First-principles data

molecular O₂ interstitial defect in a-InGaZnO₄, cavity-adjacent position occupied in the 0 charge state by spin-triplet O₂, with a 2.25 Å Zn–O bond and the second O uncoordinated by metal by HSE06 (remark: a learned potential made the glass; not checked against measurements, and a related check on crystals missed; one site in one model) => effective electron–electron correlation energy U 0.40 eV
regular Si-Si bond with added F near the interface of nitrided SiO2 on Si(001), at a depth of 1.2 Å in the Si from interface 1 by HSE06 (remark: one site in one model) => total spin magnetization in charge state -1 0.00 μ_B, nearest-neighbor distance of the F atom, to Si, charge state -1 1.622 Å, atomic charge of F in the intrinsic atomic orbital basis, charge state -1 -0.55 e